Simulation summary

| Crystal | Case | Functional | Remark | net Ru GPC at 300 °C [atoms/nm²] |
|---|---|---|---|---|
| thermal ALD of Ru on Ru(0001) from Ru(PhEt)(chd), then HCHO | doses: 10 Pa for 2 s then 100 Pa for 10 s, with 5 s purges, PhEt: ethylbenzene, chd: 1,3-cyclohexadiene | a mean-field microkinetic model on optB88-vdW//rev-vdW-DF2 (worse than guessing on published processes) | this model missed its lab check; the model has no sink for the precursor's carbon, so any that stays limits growth; no growth of Ru, with solid C favoured; that may be false, as this functional puts deposition too far uphill | 0.061 |